tetragonal Pd4S in #114 was studied in DFT-r2SCAN, where its E_form equals -0.2 eV/atom. In the lab, it shows a formation enthalpy of -67 kJ/mol, or -0.139 eV/atom (298 K).

Within DFT-r2SCAN, La2GdO3 in P-3m1 is found to have an E_form of -3.0 eV/atom.

Within DFT-r2SCAN, cubic SnZnZr6 in #200 is found to have an E_form of -0.3 eV/atom.

Within r2SCAN+U+rVV10, rhombohedral MoCu6O8 in #148 is found to have an E_form of -1.0 eV/atom.

Al2SeS2 in Cc was studied in r2SCAN+rVV10, where its E_form equals -1.2 eV/atom.

Within DFT-r2SCAN, α-B6O is found to have an E_form of -0.8 eV/atom.

Within DFT-r2SCAN, Y3FeAl3Si2 in P-62m is found to have an E_form of -0.7 eV/atom.

YBO3 in Cmcm was studied in DFT-r2SCAN, where its E_form equals -3.4 eV/atom.